DFT results

Formula & Case & Theory & Bader charge on Ar for defect charge state q = 0 [e] \\
\hline
fluorite calcium difluoride & Ar$_{\mathrm{i}}$ & DFT-r2SCAN & 0.00 \\